Computed values

Formula  System  Method  Remark  Result
the reaction HfNI* → HfN* + I* on Hf/N-terminated HfN(100)  -  rev-vdW-DF2  this method missed its lab check; the program warned about an electronic state; the saddle has no imaginary mode on a rigid slab; the saddle is mainly another motion than the bond's breaking  activation barrier from the adsorbed reactant 0.46 eV
the reaction CHCCHC* → CCHCC* + H* on Co(0001)  -  r²SCAN+rVV10//rev-vdW-DF2  the same calculation in rev-vdW-DF2 missed its lab check; its magnetic state may differ from rev-vdW-DF2's  activation barrier from the adsorbed reactant 1.31 eV
SiH3SiH2* → SiH3* + SiH2* step on Si-terminated RhSi(011), MnP prototype, with b < a < c  -  optB88-vdW//rev-vdW-DF2  the same calculation in rev-vdW-DF2 missed its lab check; an adsorbate has partly split; the saddle has no imaginary mode on a rigid slab; the saddle is mainly another motion than the bond's breaking  activation barrier from the adsorbed reactant 0.46 eV
the reaction Mo(CO)2(NO)* → Mo(CO)2* + NO* on Mo(321)  -  optB88-vdW//rev-vdW-DF2  the same calculation in rev-vdW-DF2 missed its lab check; the saddle has no imaginary mode on a rigid slab  activation barrier from the adsorbed reactant 0.71 eV
reaction Rh(acac)3* → Rh(CH3C(O)CHC(CH2)O)(acac)2* + H* on Rh(111) precovered with 3.8 NH per nm²  1.57 nm² cell, acac: acetylacetonate  r²SCAN+rVV10//rev-vdW-DF2  the same calculation in rev-vdW-DF2 missed its lab check on clean surfaces' barriers; the slab's lower magnetic state isn't used  activation barrier from the adsorbed reactant 0.50 eV; energy of the transition state less that on the clean surface, both relative to the gas 1.16 eV
the reaction CCHCHC* → CHCHC* + C* on Ru(0001)  -  RPBE//rev-vdW-DF2  -  activation barrier from the adsorbed reactant 1.35 eV
*CH2CN → *CHCN + *H over Ni(111)  -  rev-vdW-DF2  this method missed its lab check  activation barrier from the adsorbed reactant 0.88 eV
reaction C2* → 2 C* on Al-terminated γ-TiAl(110)  -  rev-vdW-DF2  this method missed its lab check; the saddle has no imaginary mode on a rigid slab; the surface itself rearranges; the barrier may be too low, as DFT didn't follow the whole path  activation barrier from the adsorbed reactant 0.94 eV
surface reaction CCHCHCCHC(ads) → CHCCHCHC(ads) + C(ads) on Si-terminated C49-TiSi2(021) (indexed with a < c < b)  -  RPBE//rev-vdW-DF2  -  activation barrier from the adsorbed reactant 1.70 eV
surface reaction Al(acac)(CH3)(ads) → Al(CH3)(ads) + acac(ads) on Al3Sc(111) with Al/Sc termination  acac: acetylacetonate  rev-vdW-DF2  this method missed its lab check; DFT didn't follow the whole path  activation barrier from the adsorbed reactant 0.47 eV
SiH3OH(a) → SiH3(a) + OH(a) at the Si-terminated WSi2(112) surface, tetragonal polymorph  -  rev-vdW-DF2  this method missed its lab check  activation barrier from the adsorbed reactant 0.38 eV; energy of the transition state relative to the gas-phase reactant -0.22 eV
elementary step Ta(NH3)F3* → Ta(NH2)F3* + H* on the N-terminated (10-11) surface of ε-phase TaN  -  r²SCAN+rVV10//rev-vdW-DF2  the same calculation in rev-vdW-DF2 missed its lab check  activation barrier from the adsorbed reactant 0.84 eV
dissociation of adsorbed SiHCH2CHCH2 into adsorbed SiCH2CHCH2 and H on the Co/Si-terminated CoSi(100) surface  -  RPBE//rev-vdW-DF2  -  activation barrier from the adsorbed reactant 0.30 eV
*N(CH3)2 → *CH3NCH2 + *H over Ir(111)  -  optB88-vdW//rev-vdW-DF2  the same calculation in rev-vdW-DF2 missed its lab check  activation barrier from the adsorbed reactant 0.48 eV
dissociation of adsorbed SiH3F into SiH3* and F* on Si-terminated NiSi2(111)  -  r²SCAN+rVV10//rev-vdW-DF2  the same calculation in rev-vdW-DF2 missed its lab check  activation barrier from the adsorbed reactant 0.93 eV; energy of the transition state relative to the gas-phase reactant 0.68 eV
reaction O2* → 2 O* on Si-terminated hexagonal MoSi2(10-11)  -  optB88-vdW//rev-vdW-DF2  the same calculation in rev-vdW-DF2 missed its lab check; it probably has a faster way to split  activation barrier from the adsorbed reactant 0.00 eV; energy of the transition state relative to the gas-phase reactant -2.92 eV
the reaction cyclo[CH(Si)CHCHCHCH]* → (Cp)* + Si* on Si-terminated NbSi2(10-12)  -  rev-vdW-DF2  this method missed its lab check; the barrier may be too low, as DFT didn't follow the whole path  activation barrier from the adsorbed reactant 1.03 eV
reaction (Cp)* → cyclo[CCHCHCHCH]* + H* on Al/Ni-terminated NiAl(110) precovered with 12.8 Al per nm²  in-plane cell area 0.94 nm²  optB88-vdW//rev-vdW-DF2  the same calculation in rev-vdW-DF2 missed its lab check on clean surfaces' barriers; the surface itself rearranges  activation barrier from the adsorbed reactant 1.63 eV
the reaction H2O* → OH* + H* on Al-terminated RuAl(100)  -  rev-vdW-DF2  this method missed its lab check  activation barrier from the adsorbed reactant 0.37 eV; energy of the transition state relative to the gas-phase reactant -0.23 eV
reaction SiH3* → SiH2* + H* on Si-terminated ZrSi2(021) (axes c < a < b)  -  rev-vdW-DF2  this method missed its lab check  activation barrier from the adsorbed reactant 0.48 eV
reaction Al(C2H5)(Cp)* → Al(Cp)* + C2H5* on Al/Co-terminated CoAl(110)  -  r²SCAN+rVV10//rev-vdW-DF2  the same calculation in rev-vdW-DF2 missed its lab check; the slab's lower magnetic state isn't used  activation barrier from the adsorbed reactant 1.07 eV
reaction Mo(N(CH3)2)2(NH2)* → Mo(N(CH3)2)(NH2)* + N(CH3)2* on Mo/N-terminated β-Mo2N(001)  -  RPBE//rev-vdW-DF2  -  activation barrier from the adsorbed reactant 1.22 eV
formation of cyclo[CH2CH2CH2CH2CH2CH2CH2CH]* and H* from cyclo[CH2CH2CH2CH2CH2CH2CH2CH2]* on the Si termination of IrSi(011) (lattice constants b < a < c)  -  rev-vdW-DF2  this method missed its lab check  activation barrier from the adsorbed reactant 1.01 eV; energy of the transition state relative to the gas-phase reactant 0.38 eV
CH3CH(CH2)NCHCNC* dissociation to CH3C(CH2)NCHCNC* + H* on Ni-terminated δ-Ni2Si(100) (cell axes ordered b < a < c)  -  rev-vdW-DF2  this method missed its lab check  activation barrier from the adsorbed reactant 0.69 eV
reaction (Cp)* → CHCHCHCHCH* on Ni/Si-terminated NiSi(111)  -  rev-vdW-DF2  this method missed its lab check  activation barrier from the adsorbed reactant 1.62 eV
the reaction SiClI2* → SiI2* + Cl* on Si-terminated TiSi(210) (axes b < c < a)  -  RPBE//rev-vdW-DF2  only an estimate, as no saddle converged  activation barrier from the adsorbed reactant 0.22 eV
splitting of chemisorbed HN(CH3)2 into adsorbed N(CH3)2 and a hydrogen adatom on Al-terminated θ-CuAl2(001)  -  optB88-vdW//rev-vdW-DF2  the same calculation in rev-vdW-DF2 missed its lab check  activation barrier from the adsorbed reactant 0.88 eV; energy of the transition state relative to the gas-phase reactant -0.36 eV
the reaction SiHF3* → SiF3* + H* on Si/Ti-terminated Ti5Si3(0001)  -  RPBE//rev-vdW-DF2  the program warned about an electronic state; its magnetic state may differ from rev-vdW-DF2's; the barrier may be too low, as DFT didn't follow the whole path; it probably has a faster way to split  activation barrier from the adsorbed reactant 0.29 eV
reaction Mo(CH3C(CH2)(CH3)N)((CH3)3CN)* → Mo((CH3)3CN)* + CH3C(CH2)(CH3)N* on Si-terminated Mo3Si(110)  -  rev-vdW-DF2  this method missed its lab check  activation barrier from the adsorbed reactant 0.96 eV